Task: estimate the r²SCAN+rVV10 result for one N2 molecule in amorphous phase of Zr2Al2O7 (at one cell's bottleneck, in a ring of 3 Al, 2 Zr and 5 O atoms, centred 1.45 Å from the nearest atom of the undisturbed glass, closest contact N to O 2.20 Å, at the transition state) (remark: a learned potential made the glass; bonds of the glass change; for the intact gas, which may also react with the glass; a lower path may be missing).
Answer: overall charge on the molecule by Bader partitioning -0.27 e, molecular bond length 1.128 Å, greatest distance moved by any atom of the glass 1.54 Å and ΔE_strain of the amorphous host 3.13 eV